1. I atom loss from gaseous CF2I2 to form CF2I: CCSD(T)//ωB97X-D3(BJ) (remark: not checked against measurements) bond strength (BDE, 0 K) 1.98 eV
2. Br atom loss from gaseous CHFClBr to form CHFCl: r2SCAN-D4//ωB97X-D3(BJ) (remark: not checked against measurements) bond strength (BDE, 0 K) 2.64 eV